Calculated properties

| crystal | space group | system | measured | functional | remark | result |
|---|---|---|---|---|---|---|
| V6Mo3ZnW2 | Immm, #71 | - | - | MACE-MPA-0 (machine-learned potential) | - | volume 14.4 Å³/atom |
| GeO2 | C2/c, #15 | - | GeO2 (phase not stated): static permittivity = 7.44 (in the basal plane, 298 K, infrared) | DFT-PBEsol | - | static dielectric constant 8.4 |
| InAl2NAs2 | P3m1, #156 | -3% (0001) biaxial strain | - | DFT-PBEsol | - | volume 19.2 Å³/atom |
| SrSiAs2 | I-42d | - | - | HISS | - | hole effective mass (harmonic mean over directions) 0.301 m_e; Voigt–Reuss–Hill shear modulus 18.87 GPa; Young's modulus (Voigt–Reuss–Hill average) 50.55 GPa; elastic tensor component C11 129.2 GPa; elastic tensor component C12 46.54 GPa; elastic tensor component C13 34.33 GPa |
| TaAlC2 | P4/mmm | on the lattice of HfAlC2 | - | DFT-HSE06 | - | theoretical band-gap energy 0.00 eV |
| Sb2Se2Te | R3m, #160 | -1% [0001] uniaxial strain | - | r2SCAN+D3(BJ) | - | lowest zone-center optical phonon frequency (negative if imaginary) 46.06 cm-1 |
| In2Ga3SbAs4 | R3m, #160 | - | - | SG4 | - | lowest zone-center optical phonon frequency (negative if imaginary) 25.23 cm-1 |
| Ba2Au3Ga | Pmm2 | - | - | DFT-HSE06 | - | average DOS within approximately ±0.2 eV of the Fermi level 0.448 states/eV per atom |
| CsTiO6Br | P312 | - | - | DFT (LDA) | - | Voigt–Reuss–Hill shear modulus 24.57 GPa; Young's modulus (Voigt–Reuss–Hill average) 65.32 GPa; elastic tensor component C11 145.6 GPa; elastic tensor component C12 88.92 GPa; elastic tensor component C13 25.73 GPa |
| Ba3LaO4 | C2/m | -4.5% biaxial strain in the (001) plane, other dimensions held | - | DFT (LDA) | - | average DOS within approximately ±0.2 eV of the Fermi level 0.209 states/eV per atom |
| SrCO3 | R3m, #160 | - | - | DFT-HSE06 | - | theoretical band-gap energy 6.27 eV |
| Nb5Zn | Cmmm, #65 | - | - | DFT-r2SCAN | - | lowest zone-center optical phonon frequency (negative if imaginary) 101.9 cm-1 |
| BaCuAs2 | Cmcm | -1% biaxial strain in the (001) plane | - | DFT-HSE06 | - | average DOS within approximately ±0.2 eV of the Fermi level 0.231 states/eV per atom |
| Ga4As3Bi | P-43m, #215 | - | - | PET-OMAD-S (machine-learned potential) | without LO-TO splitting | top zone-centre optical mode 237 cm-1 |
| HfMnAu4 | C2/m, #12 | - | - | optPBE-vdW | - | average DOS within approximately ±0.2 eV of the Fermi level 0.389 states/eV per atom; near-EF spin polarization 19.85 %; largest local magnetic moment (spin contribution) 3.983 Bohr magnetons |
| VRh2Cu | Ama2, #40 | at the lattice parameters of VRh2Pt | - | DFT-PBEsol | - | dimensionless electron–phonon coupling λel-ph 0.306; electron MFP at 300 K 5.194 nm |
| LiAgCaPbBr6 | R3, #146 | - | - | DFT-PBEsol | doubtful | hole effective mass (harmonic mean over directions) 2.784 m_e |
| LaSi2TaO8 | I-4, #82 | - | - | PET-OMAD-S (machine-learned potential) | - | lowest zone-center optical phonon frequency (negative if imaginary) 48.38 cm-1 |
| Cs2PbMnBr6 | P-3m1, #164 | - | - | DFT-HSE06 | - | theoretical band-gap energy 4.48 eV |
| Na2PbI4 | Cmmm | -2.4% biaxial strain in the (001) plane | - | DFT-PBEsol | - | volume 36.4 Å³/atom |
| RuPtO4 | Cmmm, #65 | 2 GPa | - | HSE12s+SOC | doubtful | theoretical band-gap energy 1.18 eV |
| Fe5Al4Si | P4/mmm, #123 | - | - | PET-OMat-S (machine-learned potential) | - | elastic tensor component C44 133.8 GPa; Poisson's ratio (Voigt–Reuss–Hill average) 0.273; isotropic aggregate VP 7.114 km s⁻¹; aggregate shear-wave velocity VS 3.977 km s⁻¹; Debye temperature ΘD from the average sound velocity 582.8 K |
| LaMgAg2In2 | P-3m1, #164 | - | - | DFT-HSE06 | - | theoretical band-gap energy 0.00 eV |
| HfTi2Pt4As4 | I-42m, #121 | - | - | DFT-PBEsol | - | hole effective mass (harmonic mean over directions) 0.619 m_e; Voigt–Reuss–Hill shear modulus 41.31 GPa; Young's modulus (Voigt–Reuss–Hill average) 112.6 GPa; elastic tensor component C11 173.9 GPa; elastic tensor component C12 121.9 GPa |